DFT results

compound & space group & case & theory & volume [A^3/atom] \\
\hline
tetragonal Ba$_{2}$NiPtRu$_{2}$Ge$_{4}$ & P$\bar{4}$m2 & +0.75% biaxial strain in the (001) plane & PET-MAD-S 1.6 (machine-learned potential) & 22 \\
ScZr4TiSi4 & P4/m & - & HISS+SOC & 18 \\
monoclinic AlGaTe$_{2}$ & Cm & +3% biaxial strain in the (001) plane & rVV10 & 33 \\
α-N & Pa$\bar{3}$ & at 1.5 GPa & DFT-LDA & 14 \\
cubic perovskite TlNiF$_{3}$ & - & -1% biaxial strain in the (110) plane & MACE-MPA-0 (machine-learned potential) & 14 \\
MgRuAl & Amm2 & - & r²SCAN & 15 \\
tetragonal Cs$_{2}$MoBr$_{5}$I & I4mm & - & GGA-PBEsol & 34 \\
TaCoNi2 & Amm2 & +3% biaxial strain in the (001) plane & CHGNet 0.3.0 (machine-learned potential) & 12 \\